When H2Te2S4 in P1 is calculated with HSE06, the calculated least direct gap is 2.16 eV, the calculated band gap with spin-orbit coupling is 1.95 eV and the calculated least direct gap with spin-orbit coupling is 2.06 eV.
When MoGa2MnO6 in C2/c, monoclinic is calculated with HSE06, the calculated least direct gap is 1.96 eV.
We ran HSE06 on TiSrF6 in Fm-3m, cubic and found that its calculated least direct gap is 7.16 eV and its calculated band gap with spin-orbit coupling is 7.13 eV.
When Hf2Fe2Ca3SiO12 in I41/acd, tetragonal is calculated with HSE06, the calculated least direct gap is 4.37 eV and the calculated band gap with spin-orbit coupling is 4.36 eV.
When FeBiPb2O6 in C2/m, monoclinic is calculated with HSE06, the calculated least direct gap is 2.01 eV and the calculated band gap with spin-orbit coupling is 1.90 eV.
When GeAs4Se8 in F-43m is calculated with HSE06, the calculated least direct gap is 1.49 eV and the calculated band gap with spin-orbit coupling is 0.86 eV.
When Bi2AcRb3Se6 in C2/m, monoclinic is calculated with HSE06, the calculated least direct gap is 2.73 eV, the calculated band gap with spin-orbit coupling is 2.08 eV and the calculated least direct gap with spin-orbit coupling is 2.10 eV.
When SnTiY2O7 in Imma, orthorhombic is calculated with HSE06, the calculated least direct gap is 4.83 eV, the calculated band gap with spin-orbit coupling is 4.61 eV and the calculated least direct gap with spin-orbit coupling is 4.83 eV.